DFT results

Mg5Rh6Te (space group #65) by DFT (r2SCAN) => number of electrons in occupied 4d states per Rh atom 8.8, EF-referenced center of mass of the occupied Rh 4d partial DOS -2.25 eV, number of electrons in occupied 5s states per Te atom 1.6, EF-referenced center of mass of the occupied Te 5s partial DOS -13.56 eV, number of electrons in occupied 5p states per Te atom 4.0, EF-referenced center of mass of the occupied Te 5p partial DOS -5.98 eV
MnAu3 (space group #139) by DFT (r2SCAN) => number of electrons in occupied 3d states per Mn atom 5.4, EF-referenced center of mass of the occupied Mn 3d partial DOS -3.62 eV, number of electrons in occupied 5d states per Au atom 9.7, EF-referenced center of mass of the occupied Au 5d partial DOS -4.75 eV
RbAgTc2O8 (space group #12) by DFT (r2SCAN) => number of electrons in occupied 2p states per O atom 4.7, O 2p-band center vs. VBM (occupied states) -3.15 eV
C16H15NOS (space group P1) by r2SCAN+rVV10 => number of electrons in occupied 2p states per C atom 2.8, C 2p-band center vs. VBM (occupied states) -5.19 eV, number of electrons in occupied 1s states per H atom 0.7, H 1s-band center vs. VBM (occupied states) -5.83 eV, number of electrons in occupied 2p states per O atom 4.6, O 2p-band center vs. VBM (occupied states) -3.84 eV